Crystal & Symmetry & System & Theory & Lattice constant a [Å] & Lattice constant b [Å] & Lattice constant c [Å] & Mean distance from the doped site to its 4 nearest neighbours [Å] & Change in volume per atom [%] \\
\hline
Ga7As5Sb2 & Cm & Si substituting for Sb (site 1 of 2), 1 in 6 & r2SCAN meta-GGA & 7.053 & 4.075 & 23.57 & 2.385 & -1.680 \\